Computed values

According to ωB97M-V/SMD//B3LYP-D4, the aqueous cleavage of the Si-O bond of SiF3-OAs(OH)2 (a cluster model of arsenic-doped oxide) by acid hydrolysis with H3O⁺ (3 additional explicit H₂O, etchant at 1 mol L⁻¹, associative reaction path) (remark: this method missed its lab check; probably too high, as the hydronium must stay beside the bond) has a ΔG(TS4) vs. separated reactants (Si–O cleavage, 25 °C) of 52.8 kJ mol⁻¹ and a G_rel of the product complex (25 °C, reference: infinitely separated reactants) of 39.9 kJ mol⁻¹. At the PBEsol on r2SCAN geometries level, Zn substituted at the Ta position in non-crystalline TaN (averaged over sites) (remark: not checked against measurements; a learned potential made the glass) shows a substitutional defect formation energy (bulk Zn and bulk Ta reservoirs) of 2.18 eV. At the HISS level, the oxygen vacancy complexed with NH in the vicinity of the SiO₂/InGaZnO₄ interface (both amorphous, model 2) (a-InGaZnO₄ side of interface 1, d = 0.5 Å) (remark: one site in one model; a metastable level in HSE06; the glass itself may hold the carrier; the passivant doesn't stay bonded at the defect; includes a wider rearrangement of the stack; the same calculation in HSE06 missed its lab check) shows an E_t − E_v (+2/+1), a-InGaZnO₄ of 0.51 eV. At the r2SCAN+rVV10 level, polar orthorhombic (space group No. 29) HfO₂ with Zr on 25% of cation sites, the dopants arranged to fill adjacent cation planes normal to c in turn (0 GPa, relaxed Hf₂₄Zr₈O₆₄ supercell, single domain, 1-axis on the long axis, 3-axis on the polarization vector as defined from cubic fluorite) (remark: not checked against measurements) shows an elastic stiffness constant C44 of 96 GPa, an elastic stiffness constant C55 of 98 GPa and an elastic stiffness constant C66 of 139 GPa.